| compound | system | method | remark | electronic energy change of the reaction, ΔE [eV] | reaction free energy ΔG(T = 200 °C, pi = 1 bar for each gas) [eV] | reaction free energy ΔG(T = 300 °C, pi = 1 bar for each gas) [eV] | reaction free energy ΔG(T = 400 °C, pi = 1 bar for each gas) [eV] |
|---|---|---|---|---|---|---|---|
| the reaction [Cu(Me-amd)]2(g) → 2 Cu(s) + 7/2 C(s) + 2 N2(g) + 9/2 CH4(g) | Me-amd: N,N'-dimethylacetamidinate | rev-vdW-DF2 | this method missed its lab check, putting depositions too far uphill | -3.66 | -7.67 | -8.40 | -9.12 |